Simulation summary

1. dissociative electron attachment to gas-phase GeH₂Br yielding GeHBr⁻ + H: PBE0-D3(BJ)//ωB97X-D3(BJ) (remark: not checked against measurements) reaction threshold energy from thermochemistry at 0 K 0.48 eV
2. ZrO₂ (polar orthorhombic Pca2₁) doped with Sc on 6.25% of the cation sublattice and charge-balanced by vacancies on 1.56% of O sites, film constrained in plane to the (001) net of the polar phase, biaxially strained by +1%, own lowest-energy orientation, alloy modeled by one Zr₃₀Sc₂O₆₃ SQS: LDA (remark: not checked against measurements) pseudocubic lattice parameter, shortest axis 4.986 Å, second-longest pseudocubic lattice parameter 5.065 Å, maximum pseudocubic lattice parameter 5.253 Å
3. C₂H₂* on Al/Co-terminated CoAl(110): rev-vdW-DF2 (remark: this method missed its lab check on binding energies) harmonic Gibbs free energy of adsorption at 10 Pa and 200 °C -1.80 eV, harmonic Gibbs free energy of adsorption at 10 Pa and 300 °C -1.54 eV, harmonic Gibbs free energy of adsorption at 10 Pa and 400 °C -1.28 eV
4. bare TiN(100), reaction [C2H3O2]* + Mo(C6H6)2 → [C2H3O2]Mo(C6H6)* + C6H6 at a full inhibitor layer of acetic acid (bound by AcOH → C2H3O2* + ½ H2; 5.6 per nm²), 1.78 nm² cell: rev-vdW-DF2//r2SCAN+rVV10 (remark: not checked against measurements; from a constrained structure, not a true saddle) ETS − EIS, with the adsorbed state as initial state (IS) 3.85 eV
5. AlMe2Cl adsorbed on amorphous SiO2 with 4.1 F per nm², molecularly adsorbed at 0.69 per nm²: r2SCAN+rVV10 (remark: one small patch, and a learned potential made the glass; the surface is metastable, as it has a lower form; at best metastable, as a reacted form is lower in r2SCAN+rVV10) surface deformation energy 0.09 eV, E(adsorbate in adsorbed geometry) − E(relaxed free adsorbate) 0.11 eV, interaction energy of the deformed adsorbate and surface -0.91 eV, dispersion component of the adsorption energy from the nonlocal correlation functional -0.35 eV
6. Ru₂Al₃ (I4/mmm), 0.2 at% Al above stoichiometry: r2SCAN + transition-state theory with r2SCAN vibrations (remark: this method missed its lab check on diffusion in compounds; uses lower magnetic states in which it wasn't relaxed; a lower path may exist) Arrhenius activation energy of the c-axis mass-transport diffusion coefficient of Al (not the tracer coefficient) at 300 °C 3.91 eV, lg D of Al parallel to c at 100 °C, mass-transport diffusivity rather than tracer diffusivity, D in cm² s⁻¹ -56.6, lg D of Al parallel to c at 300 °C, mass-transport diffusivity rather than tracer diffusivity, D in cm² s⁻¹ -38.2, lg D of Al parallel to c at 400 °C, mass-transport diffusivity rather than tracer diffusivity, D in cm² s⁻¹ -33.1, frequency factor D0 for net transport of aluminum along c, as distinct from tracer diffusion 0.0002 cm²/s, activation volume ΔV* of the net-transport diffusion coefficient of Al along c (not the tracer coefficient) 0.86 atomic volumes
7. amorphous Si3N4 with 4.3 NH2 and 4.3 NH per nm², reaction N-H* + MoCl5 → N-MoCl4* + HCl at a full inhibitor layer of pivalic acid (bound by tBuCOOH + NH2* → C5H9O2* + NH3; 3.4 per nm²), 1.16 nm² cell, gas at 10 Pa: transition-state theory on optB88-vdW//r2SCAN+rVV10 (remark: not checked against measurements; from a constrained structure, not a true saddle; its edge-sharing tetrahedra may be unusually reactive; one patch of a glass that a learned potential made; the slab has a lower form; with estimated vibrations) log10 of the rate constant from the adsorbed state in s⁻¹ at 400 °C -32.1
8. Al₀.₇₅Sc₀.₂₅N, layered hexagonal, buckling suppressed by constraint, Ga dopant on 50% of cation sites, zero stress, one Ga₂₄Sc₁₂Al₁₂N₄₈ special quasirandom structure (SQS): PBEsol lattice constant a 3.413 Å, unit-cell parameter c 4.456 Å
9. the gas-phase dissociation SF5Br⁻ → SF4Br⁻ + F: ωB97M-V//ωB97X-D3(BJ) (remark: not checked against measurements) E_diss at 0 K 2.35 eV
10. NiAl (Pm-3m), Ti on Al's site: optB86b-vdW on r2SCAN geometries (remark: not checked against measurements) defect formation energy of dissolved Ti, chemical potentials fixed by bulk Ti and bulk Al 0.36 eV
11. bare Si(100), with buckled dimers (p(2×2)), surface Si atom (bonded to 3 Si, and to Cl of the adsorbate; 0.3 Å below the adsorbate-free surface's top heavy atom; one of 3 alike) beside reacted InCl3 (split into In (on Si) and 3 × Cl (on Si)), coverage 0.85 per nm²: r2SCAN on r2SCAN+rVV10 geometries (remark: other products may be lower) ground-state Bader charge of Si 0.59 e, final-state Bader charge of Si, including the core-hole charge -0.51 e, range of initial-state Si 2p3/2 core-level shifts among like atoms (max − min) 0.48 eV
12. Si(001)-(2×1)-Cl surface, reaction SiH3(g) + Cl* → SiH3Cl(g) (abstraction by a radical) at a surface Ge atom next to Ge, 2.36 nm² slab cell: transition-state theory on RPBE//r2SCAN+rVV10 (remark: r2SCAN+rVV10 missed its lab check on barriers; a barrierless path may exist) log rate (base 10, s⁻¹ per free site) with the gas at 1 Torr as the initial state, at 400 °C 2.8, log rate (base 10, s⁻¹ per free site) with the gas at 1 Torr as the initial state, at 600 °C 3.1, log rate (base 10, s⁻¹ per free site) with the gas at 1 Torr as the initial state, at 800 °C 3.4, log rate (base 10, s⁻¹ per free site) with the gas at 1 Torr as the initial state, at 1000 °C 3.6
13. amorphous InGaZnO4, O atom (bonded to 2 In and 1 Zn; 3.47 Å from the defect) at interstitial H (charge -1; as H on metal; nearest metals Zn at 1.6 Å, Zn at 1.7 Å, Zn at 3.0 Å, Ga at 3.1 Å and Zn at 3.2 Å): HSE06 on r2SCAN geometries (remark: such values missed their lab check; a learned potential made the glass; usually not the lowest form at this charge) oxygen-17 quadrupolar coupling C_Q 3.39 MHz
14. solid Ga(iPr-guan)3, molecular solid, space group: P1̄, formula units per primitive cell: 2, packing: hypothetical, from the In analog: PBE0-D4//rev-vdW-DF2 (remark: the same calculation in rev-vdW-DF2 missed its lab check on differences between like compounds) static sublimation energy without vibrational contributions 121.2 kJ mol⁻¹, sublimation enthalpy at 298 K, estimated as the static lattice energy magnitude minus 2RT 116.3 kJ mol⁻¹, D4 London dispersion contribution to the sublimation energy (no vibrations) 148.2 kJ mol⁻¹
15. a-Si:H supercell of composition H₁₂Si₁₀₈ (hydrogen atomic fraction 10%), reaction Si-H + H2 → Si-H + H2 of one molecule with one Si-H bond, at one 1.49 Å bond picked as typical, with the attacked Si bonded to 1 H and 3 Si, and the leaving H to 1 Si: r2SCAN on r2SCAN+rVV10 geometries (remark: barely checked against measurements; a learned potential made the glass; other bonds change too; probably about 0.2 eV too low, to judge by coupled cluster on molecules) activation barrier ΔE‡ referenced to the molecule's most stable precursor state at the bond 2.30 eV
16. 2H-aluminum nitride, Ge-H pair (Ge_Al–Hᵢ), lowest-energy structure taken separately for each charge: r2SCAN (remark: the pair may not be bound; not checked against measurements) lowest principal value of the elastic dipole tensor for q = -2, EF = E_VBM (positive = expansive) 11.6 eV, middle eigenvalue of the elastic dipole tensor, charge state -2, EF at the valence band maximum (positive for lattice expansion) 20.0 eV, largest principal elastic dipole component, q = -2, Fermi level referenced to and set at the VBM (positive sign for lattice dilation) 23.9 eV
17. ZB gallium arsenide, P incorporated on the Ga sublattice, +2 charge state, excluding phonon scattering by free carriers: HSE06 (partly with r2SCAN force constants) + T-matrix and Boltzmann transport (remark: the same calculation in r2SCAN missed its lab check on dopants that give free carriers; the defect's scattering is probably a little low) lattice thermal conductivity at room temperature for a defect concentration of 1 × 10¹⁷ cm⁻³ 46.2 W/m·K, lattice thermal conductivity at room temperature for a defect concentration of 1 × 10¹⁸ cm⁻³ 46.0 W/m·K, lattice heat conductivity for 1 × 10¹⁹ defects per cubic centimeter at room temperature 44.2 W/m·K, kph (300 K, defect conc. 1e20 cm⁻³) 34.8 W/m·K, lattice thermal conductivity at room temperature for a defect concentration of 1 × 10²¹ cm⁻³ 19.1 W/m·K
18. the reaction TaHCl4* + H* → TaCl4* + H2* on Al-terminated Al3Ta(110): harmonic transition-state theory on rev-vdW-DF2 (remark: this method missed its lab check on barriers; a lower minimum lies just before the saddle) log10 of the forward rate constant in site⁻¹ s⁻¹ at 200 °C and unit coverages 3.0, log10 of the forward rate constant in site⁻¹ s⁻¹ at 300 °C and unit coverages 4.9, log10 of the forward rate constant in site⁻¹ s⁻¹ at 400 °C and unit coverages 6.3
19. Rh (single atom) / free-standing pristine 1L 1T-PtS₂: RPBE on r2SCAN+rVV10 geometries (remark: the same calculation in r2SCAN+rVV10 missed its lab check) −ΔE_ads at the most stable site, relative to the free atom 2.61 eV
20. an O vacancy holding two H in amorphous In-Ga oxide (In:Ga = 3:1), mean over sites: DD-PBE0 (remark: a learned potential made the glass; not checked against measurements; in r2SCAN it would probably ionise first at some sites) lowest barrier for a single H hop between metal atoms, charge state 0 0.80 eV
21. gaseous AsH2(NHtBu), name: (tert-butylamino)arsine: B2GP-PLYP-D3(BJ)//ωB97X-D3(BJ) (remark: not checked against measurements; the ion is at best metastable) AIE 7.88 eV
22. CCHCHCH(C)O adsorbed on the Ir (211) facet: optB88-vdW//rev-vdW-DF2 (remark: the same calculation in rev-vdW-DF2 missed its lab check) ΔEf (vs. CH₄(g), H₂O(g), H₂(g)) 5.06 eV
23. carbon (Fd3̄m), Al-As pair (Al_C–As_C), lowest-energy structure taken separately for each charge: r2SCAN (remark: the pair may not be bound) (2+/+) double donor level above the valence band 0.06 eV, pressure coefficient of the (+2/+1) transition level relative to the valence band maximum 7 meV/GPa, pressure coefficient of EC − ε(+2/+1) -2 meV/GPa
24. rock-salt MgO with 1 Be for Mg in 16 formula units, (111) film clamped to the lattice of NbN, space group Cm, pseudocubic axes a ≤ b ≤ c, single domain at 0 K and fixed strain: r2SCAN+rVV10 with PBEsol's Born charges and ε∞ (remark: this method missed its lab check; r2SCAN+rVV10 misses the rise in permittivity seen in real (Be,Mg)O films) orientationally averaged static dielectric constant 12.8, static out-of-plane permittivity 12.3, static relative permittivity along the a axis 12.2, zero-frequency dielectric constant for E ∥ b 13.0, static dielectric constant along c 13.0